Computed values

Compound  Symmetry  System  Functional  Remark  Result
cubic TiTaRu2  Fm-3m  neutral tantalum vacancy, 32-atom simulation cell, with respect to the elemental phases  r2SCAN  doubtful: it includes the strain energy of another functional's geometry  formation energy E_f 1.22 eV
HfZrSi2O8  C2/m  neutral Si vacancy, 36-atom cell  PBEsol  -  net spin magnetisation per cell 4 Bohr magnetons; largest atomic spin magnetic moment 1.345 Bohr magnetons